{"compound": "(110) face of W carrying half a monolayer of O adatoms in threefold hollows with 2×1 periodicity, following adsorptive uptake of 10.6 Cl per nm²", "system": "reaction Cl(g) → Cl(surface), 1.13 nm² cell", "method": "r2SCAN+rVV10", "remark": "this method missed its lab check; a rebuilt layer, which a real surface needn't reach", "ΔE_r averaged over coverage from 0 to this value [eV]": -3.07}
{"compound": "initially unpassivated ZrN(100) with hydrogen adsorbed to an areal density of 2.4 atoms/nm²", "system": "reaction 1/2 H2(g) → H(surface), 0.84 nm² cell", "method": "r2SCAN+rVV10", "remark": "not checked against measurements", "ΔE_r averaged over coverage from 0 to this value [eV]": -0.22, "mean ΔE_rxn from 1.2 nm⁻² up to this coverage [eV]": -0.17}
{"compound": "SrO-terminated, hydroxylated and reconstructed tetragonal SrTiO₃(001) surface with two-Sr-bridging OH and lattice OH, after exchanging 1.7 OH per nm² for F", "system": "reaction OH(surface) + HF(g) → F(surface) + H2O(g), 1.21 nm² cell", "method": "rev-vdW-DF2//r2SCAN+rVV10", "remark": "not checked against measurements", "ΔE_r averaged over coverage from 0 to this value [eV]": -0.75, "mean ΔE_rxn from 0.8 nm⁻² up to this coverage [eV]": -0.74}
{"compound": "asymmetric-dimer Si₀.₅Ge₀.₅(100)-p(2×2) dosed from the pristine state to 13.1 adsorbed H per nm²", "system": "reaction 1/2 H2(g) → H(surface), 1.23 nm² cell", "method": "RPBE//r2SCAN+rVV10", "remark": "r2SCAN+rVV10 missed its lab check on metals; a rebuilt layer, which a real surface needn't reach; one random arrangement of the alloy", "ΔE_r averaged over coverage from 0 to this value [eV]": -0.25, "mean ΔE_rxn from 9.8 nm⁻² up to this coverage [eV]": 0.11}